a free-standing (001) film of 4 cation layers cut from polar orthorhombic (Pca21) HfO2, polar axis c, bare, faces named by its polarization as cut; one-shot HSE06 on r2SCAN+rVV10 orbitals and geometries (remark: not checked against measurements); polymorph energy of the bulk from which the slab was cut, measured from the monoclinic (P21/c) bulk: 71.9 meV per cation